Simulation summary

The reaction [C4H12NSi]* + Ru(cymene)(chd) → [C4H12NSi]Ru(cymene)* + chd (Ru(cymene)(chd) = (1,3-cyclohexadiene)(p-cymene)ruthenium) at a full inhibitor layer of bis(dimethylamino)dimethylsilane (bound by SiMe2(NMe2)2 + H* → SiC4H12N* + C2H7N; 0.7 per nm²) on methylated amorphous SiO2 (a model of SiOCH), with 2.8 Si-CH3 and 1.4 OH per nm² (1.45 nm² cell, gas at 10 Pa) was studied in transition-state theory on HSE06-D3(BJ)//r²SCAN+rVV10 (remark: not checked against measurements; from a constrained structure, not a true saddle; one patch of a glass that a learned potential made; the products lie above the transition state; the slab may have a lower form; the top may be a constrained point on the way into the layer; with estimated vibrations), where its log10 of the net rate per site in s⁻¹, ignoring competing reactions (150 °C) equals -23.7, its log10 of the net rate per site in s⁻¹, ignoring competing reactions (250 °C) equals -19.6 and its log10 of the net rate per site in s⁻¹, ignoring competing reactions (350 °C) equals -16.9.